| Formula | Symmetry | System | Functional | Remark | Result |
|---|---|---|---|---|---|
| La3InO | R-3m, No. 166 | silicon replacing indium, site fraction 1/7 | r2SCAN+SOC | - | density of states within about 0.4 eV of the Fermi level 0.711 states/eV per atom |
| Ta3Mo | Fm-3m | neutral Mo-on-Ta antisite (next to 4 Mo and 4 Ta), 32-atom cell | LDA | - | density of states within about 0.4 eV of the Fermi level 1.062 states/eV per atom |
| Sc2TiPt9 | P4/mmm, No. 123 | neutral missing scandium atom, calculated in a cell of 24 atoms | HISS | - | density of states within about 0.4 eV of the Fermi level 0.540 states/eV per atom |
| Y3MnAl3Si2 | P-62m | - | PBEsol | not the ground state | density of states within about 0.4 eV of the Fermi level 0.515 states/eV per atom; spin polarisation near the Fermi level -43.79 %; largest spin moment on one atom 2.062 μB |
| B2 NiAl | - | silver replacing nickel, site fraction 1/16 | r2SCAN | - | density of states within about 0.4 eV of the Fermi level 0.412 states/eV per atom |
| TiV2Ru | F-43m, No. 216 | neutral vanadium on the ruthenium site, calculated in a cell of 32 atoms | PBEsol | - | density of states within about 0.4 eV of the Fermi level 1.202 states/eV per atom |
| HfZr5N5 | C2/m, No. 12 | - | r2SCAN | - | density of states within about 0.4 eV of the Fermi level 0.364 states/eV per atom |
| xifengite (Fe5Si3) | - | copper replacing silicon, site fraction 1/12 | HSEsol | - | density of states within about 0.4 eV of the Fermi level 0.239 states/eV per atom; spin polarisation near the Fermi level -32.61 %; net spin moment of the cell 46.91 μB; largest spin moment on one atom 3.097 μB |
| Hf9In2Al | P4/mmm | neutral In vacancy, 24-atom cell | AM05 | - | density of states within about 0.4 eV of the Fermi level 0.919 states/eV per atom |
| HfZr3NbN5 | I4mm, No. 107 | neutral hafnium on the zirconium site (site 3 of 3), calculated in a cell of 50 atoms | r2SCAN | doubtful: the cells may differ in a second way, such as a distortion that only some of them made, so their differences needn't come from the stated change | density of states within about 0.4 eV of the Fermi level 0.289 states/eV per atom |
| AlB2-type YB2 | P6/mmm, No. 191 | oxygen replacing boron, site fraction 1/16 | LDA | - | density of states within about 0.4 eV of the Fermi level 0.284 states/eV per atom |
| ScPd6Ge2 | P-62m, No. 189 | - | r2SCAN+rVV10 | - | density of states within about 0.4 eV of the Fermi level 0.301 states/eV per atom |
| TaPt | Pmma | - | v2-sregTM | - | density of states within about 0.4 eV of the Fermi level 0.557 states/eV per atom |
| AgInSeTe | R3m, No. 160 | bromine replacing tellurium, site fraction 1/7 | HSE06 | - | density of states within about 0.4 eV of the Fermi level 0.165 states/eV per atom |
| Pd5HgSe | P4/mmm | neutral Pd interstitial, 28-atom cell | r2SCAN-L | - | density of states within about 0.4 eV of the Fermi level 0.503 states/eV per atom |
| Nb4NiInC2 | P-6m2 | neutral O interstitial, 32-atom cell | PBEsol | - | density of states within about 0.4 eV of the Fermi level 0.516 states/eV per atom |
| BaMg2Ag4Zn | R-3m | Pt substituting for Ag (13-fold site), 1 in 16 | r2SCAN | - | density of states within about 0.4 eV of the Fermi level 0.402 states/eV per atom |
| PdAl5 | I4/mcm, No. 140 | neutral nitrogen interstitial defect, calculated in a cell of 48 atoms | LDA | - | density of states within about 0.4 eV of the Fermi level 0.265 states/eV per atom |
| Nb2Pd9Sb | P4/mmm, No. 123 | neutral missing niobium atom, calculated in a cell of 24 atoms | r2SCAN | - | density of states within about 0.4 eV of the Fermi level 0.434 states/eV per atom |
| Cu2ZnAlSe4 | I-42m, No. 121 | lead replacing aluminum, site fraction 1/4 | r2SCAN+rVV10+SOC | - | density of states within about 0.4 eV of the Fermi level 0.447 states/eV per atom |
| GeTiTe3 | - | neutral Te-on-Ti antisite in a sheet, 30-atom cell | r2SCAN+D3(BJ) | - | density of states within about 0.4 eV of the Fermi level 0.299 states/eV per atom; spin polarisation near the Fermi level 83.93 %; net spin moment of the cell 6 μB; largest spin moment on one atom 1.152 μB |
| YSc2Pd4In | R-3m, No. 166 | - | r2SCAN | - | density of states within about 0.4 eV of the Fermi level 0.562 states/eV per atom |
| HfPd14Ag | P4/mmm, No. 123 | - | r2SCAN+SOC | - | density of states within about 0.4 eV of the Fermi level 1.039 states/eV per atom |
| Mg2CeSi2 | P4/mmm, No. 123 | - | PBEsol+U+SOC | - | density of states within about 0.4 eV of the Fermi level 1.634 states/eV per atom; largest spin moment on one atom 0.402 μB; largest orbital moment on one atom, in size 0.411 μB |